Calculated properties

[DFT (PBEsol)] Ge2N2O in Cmc21, (010) surface, 5.8 Å film: E_vac − E_VBM = 6.33 eV
[DFT (PBEsol)] AlGa2In2P5 in R3m, (11-20)-oriented surface, slab thickness = 6.0 Å: E_vac − E_VBM = 5.40 eV
[HSE06@PBE] AlGa2Sb3 in P3m1, (11-20)-oriented surface, slab thickness = 8.8 Å: E_vac − E_VBM = 4.95 eV
[HSEsol] boron nitride in P-6m2, 2D sheet, 2-layer (remark: doubtful): E_vac − E_VBM = 6.69 eV
[PW91] YSc2InN4 in I-4m2, (100) surface, 6.9 Å film: E_vac − E_VBM = 3.49 eV
[DFT-LDA] antifluorite sodium monoxide, (1 1 1)-oriented surface, slab thickness = 12.8 Å: E_vac − E_VBM = 3.40 eV
[DFT (PBE)] BiSbSe2I2 in Pmc21, sheet, 2 layers: E_vac − E_VBM = 6.04 eV
[DFT-LDA] TiZrN2Cl2 in P2/m, 2D sheet, 1-layer-thick film: E_vac − E_VBM = 7.08 eV
[r2SCAN meta-GGA] PtSnS4 in C2/m, 2D sheet, 1-layer-thick film: E_vac − E_VBM = 6.40 eV
[DFT (PBE)] Be3ZnSTeSe2 in Cm, (010) surface, 15.2 Å film: E_vac − E_VBM = 5.67 eV
[DFT-LDA] stishovite (silicon(IV) oxide), (1 0 0)-oriented surface, slab thickness = 12.7 Å: E_vac − E_VBM = 9.02 eV; vs experimental value: SiO2 (amorphous): ionisation energy 9.4 eV
[rSCAN] AlGaAsSb in R3m, (11-20)-oriented surface, slab thickness = 8.4 Å: E_vac − E_VBM = 5.18 eV
[HSE06@PBE] Al3Ga2InTe6, 2D sheet (remark: doubtful): E_vac − E_VBM = 5.53 eV
[DFT-LDA] wurtzite indium monoantimonide, (11-20)-oriented surface, slab thickness = 4.5 Å: E_vac − E_VBM = 5.18 eV; vs experimental value: InSb (F-43m): ionisation energy 4.77 eV
[DFT (PBE)] baddeleyite (zirconium(IV) oxide), (0 1 0)-oriented surface, slab thickness = 5.2 Å: E_vac − E_VBM = 3.87 eV
[DFT (PBE)] clinopyroxene magnesium metagermanate, (0 0 1)-oriented surface, slab thickness = 7.6 Å: E_vac − E_VBM = 6.56 eV
[HSE06 hybrid DFT] rock-salt CaS in Fm-3m, (001) surface, 8.5 Å film: E_vac − E_VBM = 5.43 eV
[DFT (PBE)] half-Heusler LiCdAs in F-43m, (110) surface, 11.2 Å film: E_vac − E_VBM = 4.23 eV
[HSE06@PBE] Zn3SeTe2 in P3m1, (11-20)-oriented surface, slab thickness = 6.4 Å: E_vac − E_VBM = 5.92 eV
[r2SCAN meta-GGA] SnGe in P3m1, (11-20)-oriented surface, hydrogen-terminated film, 8.6 Å thick: E_vac − E_VBM = 4.61 eV
[r2SCAN meta-GGA] HfSSe in P3m1, 2D sheet, 3-layer (remark: doubtful): E_vac − E_VBM = 6.05 eV
[vdW-DF-C09] B1 lead monosulfide, (0 0 1)-oriented surface, slab thickness = 14.8 Å: E_vac − E_VBM = 4.41 eV; vs experimental value: PbS (Fm-3m): ionisation energy 5 eV (photoemission threshold)
[RPBE] ZnMgSSe in P3m1, (11-20)-oriented surface, slab thickness = 6.1 Å: E_vac − E_VBM = 5.93 eV
[DFT (PBEsol)] ilmenite sodium metabismuthate, (11-20)-oriented surface, slab thickness = 5.6 Å: E_vac − E_VBM = 6.62 eV